First-principles data

MgHgTe2 in P3m1 was studied in DFT (LDA) (remark: doubtful: it includes the strain energy of another functional's geometry), where its formation energy from the elements equals -0.45 eV/atom.
Within PET-MAD-S 1.6 (machine-learned potential), InGaSbP in P4/nmm is found to have a volume of 22.4 Å^3/atom.
Within DFT (r2SCAN), ScGe₂ in Cmcm (remark: without LO-TO splitting) is found to have a highest-frequency Γ mode without LO–TO splitting of 270 cm⁻¹.
GaAl₃P₃Sb in Cm (-1% uniaxial strain along [010]) was studied in GFN1-xTB (tight binding), where its volume equals 22.3 Å^3/atom.
Within SevenNet-l3i5 (machine-learned potential), Y3ZrO in Pm-3m is found to have a wavenumber of the lowest-lying optical phonon at the Brillouin zone centre (negative if imaginary) of 110.8 cm⁻¹.
Within DFT (r2SCAN), TiPtSi in F4̄3m is found to have a mass per unit volume of 8.900 g/cm3, a mean nearest-neighbour distance of 2.542 Å, a lattice parameter a of 5.870 Å and a d_min(Pt–any atom) of 2.542 Å.
Within DFT-PBEsol, AgCuAl₂Te₄ in I4̄ (+1% biaxial strain in the (100) plane) (remark: doubtful) is found to have a static dielectric constant κ of 11.5.
KSrHf₂O₆ in P4/mmm was studied in OFR2, where its formation energy from the elements equals -3.07 eV/atom.
ScCo2BSi in I4mm was studied in SevenNet-l3i5 (machine-learned potential), where its volume equals 11.8 Å^3/atom.
MoIrGe in F4̄3m was studied in DFT-PBEsol, where its elastic Debye temperature θ_D equals 299.0 K.
Within PET-OMat-S (machine-learned potential), Cd₂Sn₂PSb₃ in C2 is found to have a formation energy from the elements of -0.03 eV/atom.
Within DFT (r2SCAN), Mg2PdNi in P4/mmm is found to have a formation energy from the elements of -0.39 eV/atom.
HfTaN in P3m1 was studied in WC, where its calculated energy band gap equals 0.00 eV.
MgInGaO₄ in R3m (-3% biaxial strain in the (0001) plane, other dimensions held) was studied in hybrid DFT (HSE06), where its calculated energy band gap equals 4.16 eV.
RbMgAsCl₆ in P312 was studied in PET-OMAD-S (machine-learned potential), where its volume equals 29.4 Å^3/atom.
Within SevenNet-l3i5 (machine-learned potential), MgCdZn₂S₄ in R3m (-2.4% uniaxial strain along [11-20]) is found to have a volume of 22.2 Å^3/atom.
Y₂PtAl in Amm2 was studied in optB86b-vdW, where its average DOS within approximately ±0.4 eV of the Fermi level equals 0.930 states/eV per atom.
NbBSe in R3̄m (+0.75% uniaxial strain along [1-100]) was studied in v2-sregTM, where its average DOS within approximately ±0.2 eV of the Fermi level equals 0.224 states/eV per atom.
Within hybrid DFT (HSE06), La₂Y₂O₄TeSe in Amm2 is found to have a calculated energy band gap of 2.86 eV.
Within DFT (r2SCAN), CuSnSbTe in R3m is found to have a mass per unit volume of 5.958 g/cm3, a mean nearest-neighbour distance of 2.639 Å, a lattice parameter a of 4.390 Å, a c-axis lattice parameter of 21.62 Å and a mean first-shell distance at the Sb site of 2.587 Å.
Ba₂ZrSnO₆ in Fm3̄m was studied in AM05, where its volume equals 14.3 Å^3/atom.
Within PBEsol+U, MgZn₄SSe₄ in R3m is found to have a calculated energy band gap of 1.58 eV.
Al₃B₃P₄As₂ in P3m1 was studied in PET-OMAD-S (machine-learned potential), where its G_H equals 55.01 GPa, its Hill-averaged Young's modulus equals 139.3 GPa, its C11 equals 163.1 GPa, its C12 equals 54.96 GPa, its C13 equals 57.66 GPa and its C33 equals 241.9 GPa.
CsLiCuAgBr₄ in C2 was studied in DFT-PBEsol, where its hole effective mass m_h* harmonically averaged over directions equals 1.046 m_0, its ω_max(Γ) of the simulation cell equals 314.0 cm⁻¹ and its E_mix (ref. CsLiCu₂Br₄ and CsLiAg₂Br₄, both I222) equals 1.341 meV/atom.